First-principles data

| formula | symmetry | functional | result |
|---|---|---|---|
| Sr₂ZnSbAs | P2₁/m | r2SCAN+rVV10 | modulus of rigidity (G) 18.4 GPa; E 47.1 GPa; transverse contraction ratio 0.28; ρ 4.74 g/cm^3; K 34.4 GPa; elastic anisotropy index Aᵁ 2.0 |
| GdSI | Pmmn | r2SCAN+rVV10 | centroid of the occupied I 5p PDOS (E_VBM = 0) -1.13 eV |